Computed values

Task: estimate the HSE06 + one-dimensional multiphonon theory result for interstitial Mn in diamond cubic Si (Fd-3m) (net spin 5 μB at charge +2 and 4 μB at charge +1) (remark: the carrier changes its orbital on the way; from an extrapolated curve; other routes probably dominate; such values missed their lab check badly, and real capture can be far faster).
Answer: direct multiphonon electron capture cross-section at 300 K, charge state +2 1.2e-24 cm², direct multiphonon electron capture cross-section at 450 K, charge state +2 1.1e-22 cm² and direct multiphonon electron capture coefficient at 300 K for the defect in charge state +2 2.5e-17 cm³/s

Task: estimate the r2SCAN + one-dimensional multiphonon theory with HSE06 coupling result for interstitial ruthenium in m-HfO2 (net spin moment: 1 μB for charge +3, 2 μB for charge +2) (remark: a lower electronic state was found; the spin is unsure; the host also self-traps holes; the repulsion is overstated; depends on where the coupling is taken; such values missed their lab check badly, and real capture can be far faster).
Answer: direct MPE hole capture cross section at 300 K (initial charge +2) 4.9e-20 cm²

Task: estimate the HISS + one-dimensional multiphonon theory with HSE06 coupling result for oxygen-site nitrogen in GaInO4Zn (P2/m) (cation-ordered structure, O site coordinated by 2 Ga + 2 Zn, average distance 2.03 Å, total magnetic moment 2 μB for q = +1 and 1 μB for q = 0, metastable configuration for q = +1) (remark: one charge is never the lowest (negative U); near or past the s-wave limit, so it only shows fast capture; such values missed their lab check badly, and real capture can be far faster).
Answer: direct MPE hole capture cross section at 300 K (initial charge 0) 2e-14 cm²

Q: What does HSE06 + one-dimensional multiphonon theory give for silicon-site copper in alpha-quartz O2Si (net spin moment: 3 μB for charge 0, 2 μB for charge -1) (remark: from an extrapolated curve; near or past the s-wave limit, so it only shows fast capture; depends on where the coupling is taken; such values missed their lab check badly, and real capture can be far faster)?
A: The direct MPE hole capture cross section at 300 K (initial charge -1) is 1.6e-14 cm², the direct MPE hole capture cross section at 150 K (initial charge -1) is 1.8e-14 cm², the direct MPE hole capture cross section at 450 K (initial charge -1) is 2e-14 cm², the C_p (300 K, direct multiphonon capture, defect charge q = -1 before capture) is 9.1e-08 cm³/s and the E_a of the hole-capture cross-section σ_p(T) around 300 K (initial charge state q = -1) is 0.01 eV.